DFT results

formula  symmetry  method  result
SrMg$_2$ZnGa  I4mm, tetragonal  DFT-r2SCAN  absorption cross section per particle volume (C$_{abs}$/V) for a small sphere immersed in water, 400 to 700 nm 23 μm²/μm³; absorption cross section per particle volume (C$_{abs}$/V) for a small sphere immersed in water, 700 to 1350 nm 5.4 μm²/μm³
Sc$_2$MnAuC  P4/mmm, tetragonal  DFT-r2SCAN  G-modulus 79.9 GPa; elastic modulus 197 GPa; Poisson's ratio (μ) 0.23; density 7.35 g/cc; bulk modulus B 122 GPa; A$_U$ 0.20
Rb$_5$GaAs$_2$  R-3m, rhombohedral  r2SCAN+rVV10  V$_{zz}$(Ga) -20.3 ×10²¹ V/m²; asymmetry parameter of the electric field gradient at Ga 0.00; Ga quadrupolar coupling magnitude 84.1 MHz; highest ν$_{NQR}$(Ga) 42.0 MHz; V$_{zz}$(As) 12.5 ×10²¹ V/m²; asymmetry parameter of the electric field gradient at As 0.00
Mn$_3$O$_4$F$_2$  P-1, triclinic  r2SCAN+U shifted to the HSE06 gap  index of refraction at 589 nm along a principal axis tilted 43° from a 2.49; RI at 589 nm (vibration direction 56° from b) 2.56; n (λ = 589 nm, E at 30° to c) 2.62
Tl$_3$Cu$_2$O$_4$  C2/c, monoclinic  DFT-r2SCAN  first-neighbor distance r(Cu–O) 1.88 angstrom; first-neighbor distance r(Tl–O) 2.48 angstrom
Sr3Zn2In  Cmmm  DFT-r2SCAN  ρλ along the worst axis 17.8 ×10⁻¹⁶ Ω m²
ScNbCo$_2$Sb$_2$  Pmn2$_1$, orthorhombic  DFT-r2SCAN  avg. Bader charge (Sc) 1.51 e; avg. Bader charge (Nb) 1.18 e; avg. Bader charge (Co) -0.83 e; avg. Bader charge (Sb) -0.51 e
Cu2NdSi2  I4/mmm  DFT-r2SCAN  number of electrons in occupied 5d states per Nd atom 2.5; occupied Nd 5d band center relative to the Fermi level -2.83 eV; number of electrons in occupied 3d states per Cu atom 9.7; occupied Cu 3d band center relative to the Fermi level -3.73 eV; number of electrons in occupied 3p states per Si atom 3.2; occupied Si 3p band center relative to the Fermi level -3.41 eV